Calculated properties

According to r2SCAN+rVV10, ZrTe (10-11)/AlN (10-10) has a d_min (film–substrate) of 2.21 Å and an interface dipole potential of 0.227 eV.